Calculated properties

amorphous InGaZnO4 (a-InGaZnO4), O atom (bonded to 2 In, 1 Ga and 1 Zn; 3.01 Å from the defect) at interstitial H (charge -1; as a hydroxyl; nearest metals Zn at 2.3 Å, Ga at 2.4 Å, Zn at 2.6 Å, Ga at 2.7 Å and Zn at 2.7 Å) | r2SCAN (remark: such values missed their lab check; a learned potential made the glass; the structure isn't a minimum in HSE06; it may ionize in a larger cell; metals trap two of the electrons, and in HSE06 such forms are almost never as stable as charge +1; includes a lasting rearrangement of the glass; the sign means little, as η is near 1) | ¹⁷O C_Q: 1.62 MHz | EFG asymmetry parameter η: 0.97